Simulation summary

PZT 50/50 [R3m], Zn_{i} defect; DD-RSH-CAM (remark: a lower state may be missing; this method missed its lab check); (2+/+) thermodynamic transition level above the valence band edge: 3.16 eV; (2+/+) thermodynamic transition level below the conduction band edge: 1.23 eV
germanium, Hg_{Ge} defect, net spin 2 μB at charge 0 and 1 μB at charge -1; HSE06 (remark: the spin is unsure; less sure for a partly filled level; depends on the cell's size); (0/−) thermodynamic transition level above the valence band edge: 0.17 eV; (0/−) thermodynamic transition level below the conduction band edge: 0.63 eV [experimental value: Ge (Fd-3m): defect level above the valence band 0.09 eV (for Hg, acceptor, lower level), defect level above the valence band 0.09 eV (for Hg, acceptor)]